Calculated properties

HSE gives GaIn₂P₂As(010) surface in Cm, no. 8 (10.2 Å film) a mean NN distance of 2.437 Å, a vertical distance between the film's topmost and bottommost nuclei of 8.897 Å and a shortest interatomic distance of 2.319 Å. HISS+SOC predicts that Bi₂Sr₂O₂Te₃ in C2/m, no. 12 has a calculated electronic band gap of 0.9 eV. r2SCAN+D3(BJ)-ATM gives Ti₃C₂O(010) surface in C2/m, no. 12 (9.1 Å film) a surface energy γ of 2.9 J/m². GGA-PBEsol gives Al₂W₅Ti in P4̄m2, no. 115 an atomic volume of 15 Å^3/atom. GGA-PBEsol predicts that In₃Sr₂Ba in P4/mmm, no. 123 has an atomic volume of 33 Å^3/atom. r²SCAN predicts that Cu substituting for Mg (next to 4 Se) in Mg2Zn3SSe4 in Imm2 (1 in 10) has an energy of substitution of 3.1 eV. GGA-PBEsol predicts that a neutral Sb vacancy (site 2 of 6) in InGa6AsSb6 in P1 (42-atom cell) has a mean outward relaxation of the nearest neighbours around the defect of -0.608 Å and a maximum displacement of a host atom from its unrelaxed position of 2.051 Å. r2SCAN+D3(BJ) predicts that a 2D slab of BiSb₃S₃Te₃ in Pm, no. 6 (1 layer) has an E_f of -0.2 eV atom⁻¹.